DFT results

hydroxylated ($\bar{1}$11) surface of monoclinic ZrO$_2$, with 4.5 bridging OH groups per nm², reaction O-[C4H12NSi]* + Zr(NMe2)4 → O-Zr(NMe2)3* + [C4H12NSi]NMe2* (Zr(NMe2)4 = tetrakis(dimethylamido)zirconium) at a full inhibitor layer of bis(dimethylamino)dimethylsilane (bound by SiMe2(NMe2)2 + H* → SiC4H12N* + C2H7N; 2.3 per nm²), less one molecule per cell,, 1.33 nm² cell, gas at 10 Pa; transition-state theory on rev-vdW-DF2//r2SCAN+rVV10 (remark: not checked against measurements; an unconfirmed saddle; with estimated vibrations); log10 of the forward rate constant from the adsorbed state (s⁻¹) at 250 °C -23.5
amorphous Al$_2$O$_3$ film surface with an areal OH density of 7.2/nm², reaction [C4H10N]* + MoO2Cl2 → Cl* + [C4H10N]MoO2Cl at a full inhibitor layer of butylamine (bound by BuNH2 + OH* → C4H10N* + H2O; 3.6 per nm²), 1.11 nm² cell, gas at 10 Pa; transition-state theory on rev-vdW-DF2//r2SCAN+rVV10 (remark: not checked against measurements; from a constrained structure, not a true saddle; one patch of a glass that a learned potential made; the slab has a lower form; with estimated vibrations); log10 of the forward rate constant from the adsorbed state (s⁻¹) at 400 °C 1.5
bare Mo(110), reaction [S]* + Mo(CO)6 → [S]Mo(CO)5* + CO at a full inhibitor layer of hexanethiol (bound by HexSH → C6H13* + S* + ½ H2; 2.6 per nm²), 1.54 nm² cell, gas at 10 Pa; transition-state theory on optB88-vdW//r2SCAN+rVV10 (remark: not checked against measurements; an unconfirmed saddle; with estimated vibrations); log10 of the forward rate constant from the adsorbed state (s⁻¹) at 250 °C 1.6
clean (100)-oriented TiN surface, reaction benzaldehyde → C7H5O* + H* (by C-H scission, with the H going to the surface's N), 1.16 nm² cell, gas at 10 Pa; transition-state theory on rev-vdW-DF2//r2SCAN+rVV10 (remark: this method missed its lab check on sticking probabilities; with estimated vibrations); log10 of the forward rate constant from the adsorbed state (s⁻¹) at 250 °C -4.8
bare Cu(110), reaction aniline → C6H6N* + H* (by C-H scission), 1.08 nm² cell, gas at 10 Pa; transition-state theory on rev-vdW-DF2//r2SCAN+rVV10 (remark: this method missed its lab check on sticking probabilities; with estimated vibrations); log10 of the forward rate constant from the adsorbed state (s⁻¹) at 250 °C 1.8
bare Ru(0001), reaction [C2H2N3]H* + HfCp(NMe2)3 → [C2H2N3]Hf(C5H5)(NMe2)2* + HNMe2 (HfCp(NMe2)3 = (cyclopentadienyl)tris(dimethylamido)hafnium) at a full inhibitor layer of 1,2,4-triazole (bound by triazole → C2H3N3*; 3.8 per nm²), 1.57 nm² cell, gas at 10 Pa; transition-state theory on optB88-vdW//r2SCAN+rVV10 (remark: not checked against measurements; with estimated vibrations); log10 of the forward rate constant from the adsorbed state (s⁻¹) at 250 °C -6.4
amorphous HfO2 with 6.7 OH per nm², reaction O-[C3H9Si]* + Hf(NMe2)4 → O-Hf(NMe2)3* + [C3H9Si]NMe2 (Hf(NMe2)4 = tetrakis(dimethylamido)hafnium) at a full inhibitor layer of (diethylamino)trimethylsilane (bound by SiMe3(NEt2) + H* → SiC3H9* + C4H11N; 2.5 per nm²), less one molecule per cell,, 1.19 nm² cell, gas at 10 Pa; transition-state theory on ωB97M-V//r2SCAN+rVV10 (remark: not checked against measurements; an unconfirmed saddle; one patch of a glass that a learned potential made; other bonds change too; with estimated vibrations); log10 of the forward rate constant from the adsorbed state (s⁻¹) at 250 °C -6.8
amorphous SiO$_2$ film surface with an areal OH density of 4.1/nm², reaction O-H* + HfCp(NMe2)3 → O-Hf(NMe2)3* + CpH (HfCp(NMe2)3 = (cyclopentadienyl)tris(dimethylamido)hafnium), 1.45 nm² cell, gas at 10 Pa; transition-state theory on HSE06-D3(BJ)//r2SCAN+rVV10 (remark: r2SCAN+rVV10 missed its lab check on sticking probabilities; a lower path may exist; one patch of a glass that a learned potential made; the slab has a lower form; with estimated vibrations); log10 of the forward rate constant from the adsorbed state (s⁻¹) at 250 °C -4.3
amorphous TiO$_2$ film surface with an areal OH density of 4.1/nm², reaction [C4H12NSi]* + Ru(tmm)(CO)3 → [C4H12NSi]Ru(tmm)(CO)2* + CO (Ru(tmm)(CO)3 = tricarbonyl(trimethylenemethane)ruthenium) at a full inhibitor layer of bis(dimethylamino)dimethylsilane (bound by SiMe2(NMe2)2 + H* → SiC4H12N* + C2H7N; 2.0 per nm²), less one molecule per cell,, 1.46 nm² cell, gas at 10 Pa; transition-state theory on ωB97M-V//r2SCAN+rVV10 (remark: not checked against measurements; an unconfirmed saddle; one patch of a glass that a learned potential made; with estimated vibrations); log10 of the forward rate constant from the adsorbed state (s⁻¹) at 250 °C -7.0
wurtzite CoO(0001) with 5.7 bridging OH per nm² (a model of cobalt's native oxide), reaction O-H* + Ru(EtCp)2 → O-Ru(EtCp)* + EtCpH (Ru(EtCp)2 = bis(ethylcyclopentadienyl)ruthenium) at a full inhibitor layer of acetylacetone (enol) (bound by Hacac + OH* → C5H7O2* + H2O; 2.8 per nm²), less one molecule per cell,, 1.40 nm² cell, gas at 10 Pa; transition-state theory on HSE06-D3(BJ)//r2SCAN+rVV10 (remark: not checked against measurements; an unconfirmed saddle; other bonds change too; with estimated vibrations); log10 of the forward rate constant from the adsorbed state (s⁻¹) at 250 °C -18.3
amorphous Ta2O5 with 4.7 OH per nm², reaction Mo(PhEt)2 → Mo(PhEt)* + PhEt (Mo(PhEt)2 = bis(ethylbenzene)molybdenum), 1.27 nm² cell, gas at 10 Pa; transition-state theory on rev-vdW-DF2//r2SCAN+rVV10 (remark: this method missed its lab check on sticking probabilities; a lower path may exist; crowded by its periodic images; from a constrained structure, not a true saddle; one patch of a glass that a learned potential made; the slab has a lower form; with estimated vibrations); log10 of the forward rate constant from the adsorbed state (s⁻¹) at 250 °C -10.4
H-terminated Si$_{0.5}$Ge$_{0.5}$(100)-(2×1) (one H per dimer atom), reaction Si-H* + SiHCl3 → Si-Cl* + SiH2Cl2, 1.22 nm² cell, gas at 10 Pa; transition-state theory on HSE06-D3(BJ)//r2SCAN+rVV10 (remark: r2SCAN+rVV10 missed its lab check on sticking probabilities; one random arrangement of the alloy; with estimated vibrations); log10 of the forward rate constant from the adsorbed state (s⁻¹) at 250 °C -2.3
non-crystalline Si$_3$N$_4$ with 4.3 surface NH$_2$ and 4.3 surface NH per square nanometer, reaction [C2H3O2]* + Mo(NtBu)2(NMe2)2 → NMe2* + [C2H3O2]Mo(NtBu)2(NMe2) (Mo(NtBu)2(NMe2)2 = bis(tert-butylimido)bis(dimethylamido)molybdenum) at a full inhibitor layer of acetic acid (bound by AcOH + NH2* → C2H3O2* + NH3; 4.3 per nm²), 1.16 nm² cell, gas at 10 Pa; transition-state theory on rev-vdW-DF2//r2SCAN+rVV10 (remark: not checked against measurements; an unconfirmed saddle; crowded by its periodic images; its edge-sharing tetrahedra may be unusually reactive; one patch of a glass that a learned potential made; other bonds change too; the slab has a lower form; with estimated vibrations); log10 of the forward rate constant from the adsorbed state (s⁻¹) at 250 °C -12.0
clean tungsten (110) surface, reaction Ru(EtCp)2 → Ru(EtCp)* + EtCp* (Ru(EtCp)2 = bis(ethylcyclopentadienyl)ruthenium) at a full inhibitor layer of ethanol (bound by EtOH → C2H5O* + ½ H2; 6.7 per nm²), 1.48 nm² cell, gas at 10 Pa; transition-state theory on rev-vdW-DF2//r2SCAN+rVV10 (remark: not checked against measurements; from a constrained structure, not a true saddle; the inhibitors move aside, over an unknown barrier; with estimated vibrations); log10 of the forward rate constant from the adsorbed state (s⁻¹) at 250 °C -58.7
clean cobalt (0001) surface, reaction MoO2Cl2 → MoOCl2* + O* at a full inhibitor layer of (dimethylamino)trimethylsilane (bound by SiMe3(NMe2) → SiC5H14N* + ½ H2; 2.0 per nm²), 1.47 nm² cell, gas at 10 Pa; transition-state theory on optB88-vdW//r2SCAN+rVV10 (remark: not checked against measurements; its electronic state is in doubt; with estimated vibrations); log10 of the forward rate constant from the adsorbed state (s⁻¹) at 400 °C 6.3
amorphous InGaZnO$_4$ film surface with an areal OH density of 6.9/nm², reaction O-[C3H9Si]* + Hf(NMe2)4 → O-Hf(NMe2)3* + [C3H9Si]NMe2 (Hf(NMe2)4 = tetrakis(dimethylamido)hafnium) at a full inhibitor layer of (dimethylamino)trimethylsilane (bound by SiMe3(NMe2) + H* → SiC3H9* + C2H7N; 3.4 per nm²), 1.16 nm² cell, gas at 10 Pa; transition-state theory on rev-vdW-DF2//r2SCAN+rVV10 (remark: not checked against measurements; from a constrained structure, not a true saddle; one patch of a glass that a learned potential made; the slab has a lower form; with estimated vibrations); log10 of the forward rate constant from the adsorbed state (s⁻¹) at 250 °C -16.9
Cu$_2$O(100) with 5.6×10¹⁴ cm⁻² bridging OH (copper native oxide model), reaction O-H* + Mo(C6H6)2 → O-Mo(C6H6)(C6H6·H)*, 1.43 nm² cell, gas at 10 Pa; transition-state theory on rev-vdW-DF2//r2SCAN+rVV10 (remark: this method missed its lab check on sticking probabilities; a lower path may exist; with estimated vibrations); log10 of the forward rate constant from the adsorbed state (s⁻¹) at 250 °C -0.6
4H-SiC(0001) with 1 ML of H (one atop each surface Si), reaction Si-H* + MoO2Cl2 → Si-MoO2Cl* + HCl, 0.98 nm² cell, gas at 10 Pa; transition-state theory on HSE06-D3(BJ)//r2SCAN+rVV10 (remark: r2SCAN+rVV10 missed its lab check on sticking probabilities; a lower path may exist; on the hexagonally stacked one of this polytype's two terraces; with estimated vibrations); log10 of the forward rate constant from the adsorbed state (s⁻¹) at 250 °C -12.4